[BLYP] NbFe in Pm-3m: magnetic moment per atom = 0.51 μB/atom
[GGA-PBEsol] Fe3AlGe in R-3m, (10-11) surface, 16.8-Å-thick slab: magnetic moment per atom = 0.97 μB/atom
[r2SCAN meta-GGA] Ru3Co3Ni2 in Pmm2: magnetic moment per atom = 0.95 μB/atom
[optPBE-vdW] Ni4Al in Imma, (001) surface, 17.8 Å film: magnetic moment per atom = 0.14 μB/atom
[HSE06 hybrid DFT] SrMnZrN3 in P2_1/m: magnetic moment per atom = 0.45 μB/atom
[HSE06 hybrid DFT] RuCo2Cu in I-4m2, (100) surface, 3.5-Å-thick slab: magnetic moment per atom = 1.56 μB/atom
[HSE06 hybrid DFT] ErAu4 in I4/m (remark: doubtful: the run may have ended in a false, metastable or unconverged electronic or spin state): magnetic moment per atom = 0.51 μB/atom
[HISS] La2FePdO6 in R-3, (11-20) surface, 8.5-Å-thick slab (remark: not the ground state): magnetic moment per atom = 0.40 μB/atom
[GGA-PBEsol] Sc2Mn2Ga2C in C2/m, (010) surface, 4.9-Å-thick slab: magnetic moment per atom = 0.50 μB/atom
[GGA-PBEsol] Ba2VO4 in I4/mmm, (001) surface, 6.6-Å-thick slab: magnetic moment per atom = 0.10 μB/atom
[r2SCAN meta-GGA] NbMnAs in P-62m, (10-10) surface, 11.1-Å-thick slab (remark: not the ground state): magnetic moment per atom = 1.10 μB/atom
[r2SCAN meta-GGA] Ti2Cu3Al in Cmmm, (010) surface, 12.7 Å film: magnetic moment per atom = 0.26 μB/atom
[r2SCAN meta-GGA] CoO8Cl2 in R-3: magnetic moment per atom = 0.27 μB/atom
[HSE06 hybrid DFT] WTi2VO8 in Cmmm, (100) surface, 9.8-Å-thick slab (remark: not the ground state): magnetic moment per atom = 0.25 μB/atom
[GGA-PBEsol] Mn2AgAl3 in P4/mmm, (101) surface, 10.7-Å-thick slab: magnetic moment per atom = 0.76 μB/atom
[HSE06 hybrid DFT] Fe3Ir in R-3m, (0001) surface, 4.3-Å-thick slab: magnetic moment per atom = 2.64 μB/atom
[PBEsol+SOC] WFe2Ni in I-4m2: magnetic moment per atom = 0.70 μB/atom
[r2SCAN meta-GGA] Ti5TaCo6, slab cut parallel to the (010) plane, slab thickness ca. 12 Å, Miller indices {110} in the underlying cubic lattice, Pt substitution at the outermost Co positions: magnetic moment per atom = 0.44 μB/atom
[OFR2] UPdIn in P-62m: magnetic moment per atom = 0.80 μB/atom [measured: saturation moment per atom = 0.05 μB (Fe2P type, polycrystal, 4.2 K, spontaneous moment)]
[r2SCAN meta-GGA] K2OsBr6 (potassium hexabromoosmate) in C2/m, (001) surface, 17.8-Å-thick slab: magnetic moment per atom = 0.22 μB/atom
[r2SCAN meta-GGA] Ru3Pt2Ni in Cm, (010) surface, 4.1-Å-thick slab: magnetic moment per atom = 0.72 μB/atom
[r2SCAN meta-GGA] Mn3ReAu4Ga8 in Fmm2: magnetic moment per atom = 0.60 μB/atom
[HSE06 hybrid DFT] MnB (manganese monoboride) in Cmcm, (001) surface, 8.8-Å-thick slab: magnetic moment per atom = 1.37 μB/atom
[PBEsol+SOC] PuZn2 in Fd-3m: magnetic moment per atom = 1.64 μB/atom
[HSE06 hybrid DFT] CoPt5 in P-62m: magnetic moment per atom = 0.77 μB/atom
[r2SCAN meta-GGA] Mg2Cr2O7, slab cut parallel to the (110) plane, film thickness ~15 Å, plane indexed on the ordered lattice, Se replacing the outermost O atoms: magnetic moment per atom = 0.30 μB/atom
[HSE06 hybrid DFT] TlNiGaF6 in P312, (11-20) surface, 5.2-Å-thick slab: magnetic moment per atom = 0.22 μB/atom
[SOGGA] TiIn, slab cut parallel to the (001) plane, thickness ≈ 10 Å, indexed as {10-10} in the underlying hexagonal cell, Cd substituted for the outermost In: magnetic moment per atom = 0.60 μB/atom
[HSE06 hybrid DFT] NbFe4Pt5 in P4/mmm, (101) surface, 10.8-Å-thick slab: magnetic moment per atom = 1.52 μB/atom
[DFT-LDA] Ni5Ge, (100) film, about 11 Å thick, with Pt for the outermost Ni: magnetic moment per atom = 0.01 μB/atom
[DFT-LDA] AuCrTe2 in R-3m, (11-20) surface, 9.9-Å-thick slab: magnetic moment per atom = 0.76 μB/atom
[HSE06 hybrid DFT] MgVO3 in Cmcm, (010) surface, 20.3-Å-thick slab: magnetic moment per atom = 0.20 μB/atom